Calculated properties

When I<sub>Se</sub> in beta-InSe (sublattice concentration 1/16) is calculated with SevenNet-0+D3(BJ) (machine-learned potential), the substitution energy is -0.15 eV.
When In<sub>Sn</sub> in rock-salt SnTe (sublattice concentration 1/16) is calculated with DFT (PBEsol), the theoretical gap between filled and empty levels is 0.000 eV.
We ran rev-vdW-DF2 on a two-dimensional crystal of hexagonal BP (#194) (2L) and found that its mean distance to the nearest neighbour is 1.854 Å, its height between the outermost atoms is 3.603 Å and its mean spacing of the layers is 3.600 Å.
We ran DFT (LDA) on Ni substituting for Ag (site 1 of 3) in Ag3Cu3Sn2 (Pm) (8.33% Ni) and found that its density of states within about 0.4 eV of the Fermi level is 0.283 states/eV per atom.